Formula & Symmetry & Functional & Result \\
\hline
BiLiRbCs & No. 11 & r²SCAN & average nearest-neighbor distance around Bi (CN = 2) 2.746 Å \\
Bi₃Cd₂Ba₄As & No. 8 & r²SCAN & average nearest-neighbor distance around Bi (CN = 2) 3.080 Å; average nearest-neighbor distance around As (CN = 2) 2.855 Å \\